| formula | space group | theory | remark | total magnetic moment per atom [μB/atom] |
|---|---|---|---|---|
| ZnGeBiAs | #24 | r2SCAN+rVV10 | - | 0.00 |
| ordered Hg0.2Cd0.8S | #160 | DFT-r2SCAN | - | 0.00 |
| Tm2Te3 | #70 | r2SCAN+rVV10 | 4f moments left out | 0.00 |
| Ca2CdN2 | #139 | r2SCAN+rVV10 | - | 0.00 |
| MgHg2Te3 | Cc | r2SCAN+rVV10 | - | 0.00 |
| LaCdSbO | #129 | DFT-HSE06 | - | 0.00 |
| Fe3Ni5 | #65 | DFT-r2SCAN | - | 1.55 |
| Li3GaSiO5 | #33 | DFT-HSE06 | - | 0.00 |
| AgGaTeSe | #24 | r2SCAN+rVV10 | - | 0.00 |
| Ti5Al3C | P63/mcm | DFT-PBEsol | - | 0.00 |
| V3C | P6322 | DFT-r2SCAN | - | 0.00 |
| Bi14WO24 | #1 | r2SCANh | - | 0.00 |